crystal, symmetry, system, functional, remark, result
amorphous SiO2 with 4.1 OH per nm², -, "band of the umbrella of CH3 bonded to C (one mode per cell) at the reacting site after the step O-H* + Si(nPr)Cl3 → O-Si(nPr)Cl2* + HCl, 1.5 nm² cell", rev-vdW-DF2, "such values missed their lab check in r2SCAN+rVV10; one small patch, and a learned potential made the glass; the product may have lower forms", harmonic vibrational wavenumber ν̃ 1362 cm-1
TiBr3⁻ formation by electron attachment to gas-phase TiBr4 with loss of a neutral bromine atom, -, -, PBE0-D3(BJ)//ωB97X-D3(BJ), not checked against measurements, "Eth (thermochemical, 0 K) 0.90 eV"
the aqueous cleavage of the Si-O bond of Si(OH)3-OPO(OH)2 (a cluster model of phosphosilicate glass) by acid hydrolysis with H3O⁺, -, "3 further explicit waters, etchant at 1 mol/L, associative path", DLPNO-CCSD(T)/CBS//B3LYP-D4 plus ωB97M-V/SMD solvation, "this method missed its lab check; probably too high, as the hydronium must stay beside the bond", "overall free-energy barrier ΔG‡ (25 °C, largest climb from the reactants or any earlier minimum) 65.2 kJ/mol; log10 k (Eyring, per bond, k in s⁻¹, 25 °C, 1 M etchant) 1.4"
silicon (Si), -, "substitutional vanadium atom, q = -1, S = 1, ~Td", hybrid DFT (HSE06), -, total net spin on silicon atoms -0.24 electrons; total net spin on vanadium atoms 2.23 electrons
the reaction RuCl4* + SiCl3* → RuCl3* + SiCl4* on Ru/Si-terminated CsCl-type RuSi(110), -, -, RPBE//rev-vdW-DF2, "the barrier may be too low, as DFT didn't follow the whole path; only an estimate, as no saddle converged", activation energy relative to the separately adsorbed reactants 1.62 eV
gas-phase reaction HfEt(NMe2)3 → HfH(NMe2)3 + C2H4, -, -, r²SCAN-D4//PBE0-D3(BJ), not checked against measurements, single-step enthalpy barrier at 298 K 137.4 kJ/mol
amorphous In-Ga-Zn-O (In:Ga:Zn = 4:2:3), -, "O atom (bonded to 2 In and 2 Zn; 2.72 Å from the defect) at interstitial H (charge -1; as a hydroxyl; nearest metals Zn at 2.3 Å, Zn at 2.3 Å, Zn at 2.5 Å, In at 2.7 Å and In at 3.1 Å)", DFT (r2SCAN), "such values missed their lab check; a learned potential made the glass; it may ionize in a larger cell; metals trap two of the electrons, and in HSE06 such forms are almost never as stable as charge +1; the sign means little, as η is near 1", ¹⁷O NMR quadrupolar coupling parameter C_Q 2.17 MHz; η (EFG) 0.90
CHCHCHCCCHO* + O* → CHCHCHCCCO* + OH* on Ru(10-11), -, -, harmonic transition-state theory on optB88-vdW//rev-vdW-DF2, the same calculation in rev-vdW-DF2 missed its lab check on barriers, "log₁₀(k1/s⁻¹), forward step, per site with θ = 1 for each adsorbed reactant, T = 200 °C -6.8; log₁₀(k1/s⁻¹), forward step, per site with θ = 1 for each adsorbed reactant, T = 300 °C -3.3; log₁₀(k1/s⁻¹), forward step, per site with θ = 1 for each adsorbed reactant, T = 400 °C -0.9; log10 of the reverse rate coefficient in s⁻¹ per surface site at 300 °C, for unit coverages of the reacting species 2.7"
Ni12SrB6, R-3m, r²SCAN geometry, PBEsol + Boltzmann transport with a constant relaxation time, the same calculation in r2SCAN missed its lab check on Hall coefficients for a constant mean free path, "weak-field ordinary Hall coefficient at 295 K with the magnetic field along the a axis -1.31 ×10⁻¹⁰ m³/C; 295 K low-field ordinary Hall coefficient (B along c, electrons negative, holes positive) -0.588 ×10⁻¹⁰ m³/C; orientationally averaged weak-field ordinary Hall coefficient at 295 K -1.07 ×10⁻¹⁰ m³/C"
"dysprosium-doped HfO2, monoclinic P21/c polymorph, 12.5% cation-site substitution, 3.12% of O sites vacant as compensation", -, "unstressed, disorder represented by a single Hf28Dy4O62 quasirandom cell", r²SCAN+rVV10, -, β angle 98.9 deg; cell volume per cation 35.01 Å³
perovskite GdScO3, -, "(001) film at -1% biaxial strain, space group P21/m", r²SCAN+rVV10, not checked against measurements, mean bond distance around Gd 2.355 Å; shortest Gd bond length 2.237 Å; effective number of nearest neighbors around Gd 6.1; largest gadolinium shift from the ideal position 0.37 Å; mean bond distance around Sc 2.086 Å; shortest Sc bond length 2.060 Å
single Na atom on free-standing graphene with an O-doped divacancy (4 rim C atoms replaced by O), -, saddle-point geometry for through-sheet diffusion, r²SCAN+rVV10, the spin state depends on the k-mesh, Hirshfeld-partitioned spin magnetization on Na 0.00 μ_B; net spin moment 0 μ_B
molybdenum (Mo), Im-3m, "freestanding 1.1-nm-thick (100)-oriented thin film, slab of 7 atomic layers, ordered H adlayer (10.1 atoms/nm²) on the top surface, 300 K, transport along [011]", PBEsol on rescaled r²SCAN geometries, not checked against measurements, ballistic electrical conductance per unit width with a rigid -0.2 eV shift of the Fermi level 12.4 G₀/nm; ballistic electrical conductance per unit width with a rigid -0.1 eV shift of the Fermi level 12.7 G₀/nm; ballistic electrical conductance per unit width with a rigid +0.1 eV shift of the Fermi level 12.4 G₀/nm; ballistic electrical conductance per unit width with a rigid +0.2 eV shift of the Fermi level 11.7 G₀/nm
HfO2, P42/nmc, "Cr on Hf's site, with the pure elements as reservoirs", r²SCAN with HSE06 band edges, not checked against measurements, midgap formation energy 5.23 eV; stable charge state q at midgap EF -1 e
substitutional OH on the Se site in freestanding single-layer 1T-SnSe2, -, -, r²SCAN+rVV10, "depends on the cell's size; a lower bound, as the guest's own compounds aren't counted; not checked against measurements", "zero-charge formation energy under tin-rich conditions, with oxygen from O2 gas and hydrogen from H2 gas -2.52 eV; zero-charge formation energy under selenium-rich conditions, with oxygen from O2 gas and hydrogen from H2 gas -1.96 eV"
gallium(III) nitride (GaN), -, "gallium vacancy neighboring arsenic at the nitrogen position, charge -2, spin 1/2, about Cs symmetry, nucleus: Ga with 4 N at 1.87 to 1.97 Å, 3.38 Å from the atom with the most spin, mean of 2 alike", PBEsol on HSE06 geometries, the isotropic part lacks core polarization, A_iso(⁶⁹Ga) -18.4 MHz; ⁶⁹Ga anisotropic hyperfine parameter b (A∥ = a + 2b) -0.39 MHz
bare W(110), -, "reaction Hf(MeCp)2Me(OMe) → C14H19HfO* + H* (by C-H scission; Hf(MeCp)2Me(OMe) = methoxo(methyl)bis(methylcyclopentadienyl)hafnium) at a full inhibitor layer of butanal (bound by butanal → C4H7O* + ½ H2; 4.0 per nm²), 1.48 nm² cell, gas at 10 Pa", transition-state theory on rev-vdW-DF2//r²SCAN+rVV10, "not checked against measurements; a product has no bond to the surface, and might desorb; with estimated vibrations", log10(k_rev/s⁻¹) at 250 °C 4.8
Ga3Pt2, P-3m1, r²SCAN geometry, r²SCAN with spin–orbit coupling, -, ballistic conductance per unit area across the (0001) plane 0.329 ×10¹⁵ S/m²; ballistic conductance per unit area across the (10-10) plane 0.514 ×10¹⁵ S/m²; ballistic conductance per unit area across the (11-20) plane 0.510 ×10¹⁵ S/m²; ballistic conductance per unit area across the (10-11) plane 0.468 ×10¹⁵ S/m²
CH3C(CH2)NH2 adsorbed on Al-terminated theta-CuAl2(001), -, -, rev-vdW-DF2, -, closest C(ads)–Al(surf) contact 2.01 Å; closest N(ads)–Al(surf) contact 2.04 Å; internal C-C bond length of the adsorbate 1.53 Å; d_C–N of the adsorbed species 1.52 Å
gaseous Nb(NMe2)4⁺, -, "singlet, cation of: tetrakis(dimethylamido)niobium", ωB97X-D3(BJ), -, Nb–N distance (center to ligand) 1.931 Å; minimum N-Nb-N angle 107 deg; widest N–Nb–N angle 111 deg
amorphous In-Ga-Zn-O (In:Ga:Zn = 1:2:1), -, "Ga atom (bonded to 4 O; 3.61 Å from the defect) at an O vacancy (charge +2; the missing O was bonded to 2 In and 1 Ga; nearest metals Ga at 2.0 Å, In at 2.0 Å, In at 2.9 Å, In at 3.4 Å and Ga at 3.5 Å)", DFT (r2SCAN), "not checked against measurements; a learned potential made the glass; includes a lasting rearrangement of the glass; without the cell's charged background, about 0.2 eV higher per unit of positive charge; with the core hole its sign may differ", initial-state contribution to the Ga 1s binding energy shift from the average over Ga atoms in the defect-free film -0.12 eV; initial-state gallium 1s core-electron binding energy minus that of the same atom without the defect -0.02 eV
[Pd(H2O)4]²⁺(aq) + C2H3N3(aq) ⇌ [Pd(C2H3N3)(H2O)3]²⁺(aq) + H2O, -, "ligand, in any protonation state: 1,2,4-triazole", ωB97M-V/SMD//B3LYP-D4 with 12 explicit outer waters plus a DLPNO-CCSD(T) correction found without them, the same calculation in ωB97M-V/SMD missed its lab check; the method's mean absolute error on like measurements is 2.3 log units; a structure keeps a stray imaginary mode, log10 of the complex formation constant at 25 °C 10.2
Sn_In with added H near the a-Al2O3/a-In3GaZn2O8 interface, -, 6.6 Å into the a-In3GaZn2O8 from interface 1, DFT (r2SCAN), one site in one model; not checked against measurements, "H binding energy relative to interstitial H 5.3 Å into a-In3GaZn2O8, positive if bound, EF at the VBM of a-In3GaZn2O8 -0.62 eV; energy to release H to an interstitial site 5.3 Å into amorphous In3GaZn2O8, Fermi level at mid-gap of amorphous In3GaZn2O8 -0.62 eV; Eb(H) referenced to H interstitial 5.3 Å inside a-In3GaZn2O8, bound > 0, EF = EC of a-In3GaZn2O8 -0.62 eV"
Pb on S's site in free-standing monolayer 2H-MoS2, -, -, dielectric-dependent range-separated hybrid r²SCAN, -, most stable charge state for EF at midgap 0.00 e; upper limit of the stable charge-state range 1 e; lowest thermodynamically stable charge state -1 e